Calculated properties

diffusion of N along the fcc Ir Σ5 (310)[001] symmetric tilt GB by RPBE (remark: the same calculation in r2SCAN missed its lab check) -> ΔE$_{seg}$ (reference: most stable solute site in bulk Ir, negative = segregation favored) -1.42 eV
4-atom Zn cluster on hydroxylated monoclinic HfO$_2$($\bar{1}$11), with 2.3 terminal OH and 2.3 bridging OH per nm², unreacted with the surface by GGA-PBEsol (remark: the same calculation in r2SCAN+rVV10 missed its lab check) -> energy change on going from the flat-lying to the heaped or upright form -0.36 eV
indium phosphide (InP), carbon interstitial, at the global minimum of its migration energy profile by HSE (remark: the same calculation in r2SCAN missed its lab check) -> defect relaxation volume for q = 0 15.6 Å^3
the gas-phase dissociative ionization e⁻ + SeH(NHtBu) → Se(NHtBu)⁺ + H + 2 e⁻ by r²SCAN-D4//ωB97X-D3(BJ) (remark: not checked against measurements) -> 0 K thermochemical limit for the reaction 10.38 eV
α-cristobalite SiO2(101) with 4.9 single silanols per nm², band of the torsion of SH bonded to Mo (mixed with the Mo-S stretch of SH bonded to Mo; one mode per cell) at the reacting site after the step O-MoOCl3* + H2S → O-MoOCl2(SH)* + HCl (earlier: MoOCl4 binds at O-H and loses Cl as HCl), 1.6 nm² cell by r²SCAN+rVV10 (remark: the product may have lower forms; less sure, as it couples to atoms that were held) -> relative contribution of the named vibration to the band 60 %
oxygen interstitial (O_i) in the vicinity of the SiO$_2$–4H-SiC(11$\bar{2}$0) interface, 1.7 Å into the 4H-SiC from interface 2, bonded to 3 Si at charge +2, bonded to 1 C + 1 Si at charge -2, Fermi level at the VBM of 4H-SiC, against O2 molecules by HISS (remark: one site in one model; includes a wider rearrangement of the stack; the defect moves or rebonds away from this site; not converged with the cell's size; not checked against measurements) -> E$_{form}$(q = +2) -3.93 eV
zinc-blende boron nitride, lithium replacing boron by r²SCAN -> r$_{min}$(Li–N), charge state q = +1 1.77 angstrom, distance of the Li atom from the lattice site, charge +1 0.06 angstrom, r$_{min}$(Li–N), charge state q = -1 1.71 angstrom, distance of the Li atom from the lattice site, charge -1 0.04 angstrom
slab model of the orthorhombic Pca21 ZrO$_2$ (001) surface (free-standing, 6 cation layers), polar axis ∥ c, NH$_3$ coverage of 2 per 27 Å² cell on each face, face signs from as-cut P by LDA on r²SCAN+rVV10 geometries (remark: not checked against measurements; the film left that phase as it relaxed, and what it became depends on the search; sensitive to the arrangement of H) -> vacuum level (VL) offset of the +P face with respect to the −P face 0.00 eV
SnO$_2$ (amorphous), one H2 molecule, solute at rest in its lowest-energy site in one amorphous cell, centred 2.7 Å from the nearest atom of the solute-free host, minimum solute–host separation r(H–O) = 2.45 Å by r²SCAN+rVV10 (remark: a learned potential made the glass; for the intact gas, which may also react with the glass) -> maximum guest harmonic frequency in the frozen-host approximation 4290 1/cm, harmonic wavenumber ν̃ of the 2nd highest guest mode in a rigid glass matrix 440 1/cm, 3rd highest harmonic vibrational wavenumber of the guest in the rigid glass 410 1/cm, 4th largest harmonic wavenumber of the guest species with the host immobilized 350 1/cm, 5th largest harmonic wavenumber of the guest species with the host immobilized 220 1/cm, 6th largest harmonic wavenumber of the guest species with the host immobilized 140 1/cm
two H atoms trapped in an O vacancy in low-density amorphous InGaZnO$_4$ (ρ = 4.75 g/cm³) by r²SCAN (remark: a learned potential made the glass; not checked against measurements) -> site-to-site standard deviation of the lowest H hopping barrier, metal-to-metal hops, q = 0 0.28 eV
a-InGaO (In:Ga = 1:1), Ga atom (bonded to 4 O; to 5 O without the defect; 2.47 Å from the defect) at an O vacancy holding one H (charge -1; as H on metal; the missing O was bonded to 2 In and 2 Ga; nearest metals Ga at 2.3 Å, In at 2.3 Å, Ga at 2.5 Å, In at 2.7 Å and Ga at 2.8 Å) by HSE06 on r²SCAN geometries (remark: such values missed their lab check; a learned potential made the glass; it may ionize in a larger cell; metals trap two of the electrons, and in HSE06 such forms are almost never as stable as charge +1) -> ⁷¹Ga quadrupolar coupling constant C_Q 35.8 MHz
a-Ga$_2$O$_3$, Ga atom (bonded to 4 O; 3.85 Å from the defect) at an O vacancy (charge +2; the missing O was bonded to 3 Ga; nearest metals Ga at 1.9 Å, Ga at 2.4 Å, Ga at 2.7 Å, Ga at 3.0 Å and Ga at 3.2 Å) by HSE06 on r²SCAN geometries (remark: such values missed their lab check; a learned potential made the glass) -> ⁷¹Ga quadrupolar coupling constant C_Q 14.7 MHz
bare anatase TiO$_2$(101) surface, reaction Ti* + 2 Ga(CH3)3(g) → [2 Ga in Ti's place, with 2 CH3 adsorbed]* + Ti(CH3)4(g) at a top Ti atom (originally bonded to 5 O), A = 1.55 nm² per surface cell by RPBE//r²SCAN+rVV10 (remark: not checked against measurements; a state may be metastable) -> conversion reaction energy 3.47 eV
antiparallel BL SnS$_2$ in the AbC AcB → AbC BaC sliding transition, bottom-up stacking notation, uppercase anions by optB86b-vdW (remark: not checked against measurements; this method probably binds layers somewhat too strongly) -> energy per unit area required to separate the layers 19.86 meV/Å^2, interlayer sliding barrier 18.84 meV per unit cell, energy barrier per unit area for interlayer sliding 1.616 meV/Å^2
8-formula-unit CaTiO$_3$ perovskite supercell with 6 Ba substituted for Ca and 6 Zr for Ti, single SQS, zero stress, space group P1, pseudocubic axes with a ≤ b ≤ c by r²SCAN+rVV10 (remark: not checked against measurements) -> a-axis lattice constant 4.100 angstrom, b-axis lattice constant 4.106 angstrom, c 4.141 angstrom, formula unit volume V$_{fu}$ 69.70 Å^3
an Al vacancy near the interface of pseudomorphic Al0.25Ga0.75N on GaN(0001), 1.6 Å into the Al0.25Ga0.75N from interface 1, the Ga face, (0001), of GaN against Al0.25Ga0.75N, at a site bonded to 4 N by r²SCAN (remark: one site in one model; the same calculation in HSE06 missed its lab check) -> Fermi level position above the GaN VBM where the stable charge state changes between 0 and -1 0.97 eV, Fermi level position above the GaN VBM where the stable charge state changes between -1 and -2 1.34 eV, Fermi level position above the GaN VBM where the stable charge state changes between -2 and -3 1.66 eV